InSc2S in P6_3/mmc (spin-orbit: if heavy) was studied in isotropic Eliashberg theory in r2SCAN, where its isotropic Eliashberg T_c equals 0.0 K.
Within phonons at Γ and the response to a field (r2SCAN+rVV10), CdBi4Te7 in P-3m1 is found to have a static relative permittivity supplied to AMSET of 64.3 and a polar phonon effective energy ħω_eff of 16 meV.
Within r2SCAN+rVV10, Pd5InSe2 in I4/mmm is found to have a magnetic moment per atom of 0.00 Bohr magnetons per atom.
Within r²SCAN, CoTaP in Pnma is found to have a modulus of rigidity (G) of 135 GPa and an elastic modulus (E) of 346 GPa.
Within r2SCAN+U, Ni4SrO8 in R-3m is found to have a position of the strongest infrared absorption line of 535 1/cm, an IR intensity of the strongest mode of 3668 km/mol per formula unit, a ΣI_IR/V (all modes) of 43.02 km/mol per Å³, a strongest IR peak intensity normalized to the sum of all IR intensities of 51 % and a highest zone-centre vibrational wavenumber excluding the longitudinal-optical (LO) shift of 653 1/cm.
Within r²SCAN, the Al2MnSi (0001) surface in P6_3/mmc is found to have an E_vac − E_F of 3.70 eV.
Ir2HfSi in Pnma was studied in phonons alone in r2SCAN, at 300 K, where its mean free path of conduction electrons at 300 K with the r2SCAN meta-GGA equals 2.6 nm.
Within PBEsol, Ru2HoSiC in Cmcm is found to have an intrinsic resistivity at 300 K of 37.1 μΩ-cm.